formula & space group & case & observed & theory & remark & calculated band gap [eV] \\
\hline
Cd$_3$Zn$_2$Se$_4$Te & Cm & (010) slab, 8.6 Å thick layer & - & PBE+D3 & - & 1.7 \\
B$_2$NP & R3m & (11$\bar{2}$0) slab, 8.7 Å thick layer & - & HSE & - & 1.1 \\
Zr$_2$SnGeSi$_2$N$_8$ & Pm & - & - & HSE06@PBE & - & 3.0 \\
CSi3 & P3 & - & - & DFT-LDA & - & 0.3 \\
SnGeSiN$_4$ & P2$_1$/m & - & - & HSE06@PBE & - & 3.3 \\
CuZn & R$\bar{3}$m & - & CuZn (Pm-3m): band gap 0 eV (metallic, no gap) & PBE+D3 & - & 0.0 \\
CdSiBi$_2$ & I$\bar{4}$2d & - & - & GGA-PBEsol & - & 0.0 \\
FeCoO$_2$ & P4/mmm & (110) slab, 8.5 Å thick layer & - & GGA-PBEsol & not the ground state & 0.0 \\
CaPbZrHfO$_6$ & R3m & - & - & r2SCANh & - & 4.9 \\
RbH$_2$CdOI$_3$ & Cc & - & - & HSE06@PBE & - & 3.6 \\
Mg$_5$ZnO$_6$ & Cmmm & (010) slab, 6.3 Å thick layer & - & HSE & - & 3.8 \\
ordered In$_{0.5}$Ga$_{0.5}$P & P3m1 & - & In0.5Ga0.5P (alloy): band gap 1.99 eV (13 K, direct) & revPBE+D3(BJ) & - & 0.8 \\